First-principles data

GW (G0W0@HSE06) predicts that ferroelectric LiNbO3 (uniaxially strained by +2.4% along [0001], zero transverse strain) has a calculated energy gap of 5.58 eV. Measurements on unstrained LiNbO3 (R3c) find a band gap of 4.0 eV (approximate value).

HSE03 predicts that Cd1 Mg1 Pd3 Si1 [R3m, no. 160] has a calculated energy gap of 0.00 eV.

hybrid DFT (HSE06) gives As1 B4 P1 Sb2 [Pmm2, no. 25] a calculated energy gap of 0.86 eV.

hybrid DFT (HSE06) predicts that YNiCdSi2 [I-4m2] (on the lattice of YNiZnSi2) has a calculated energy gap of 0.00 eV.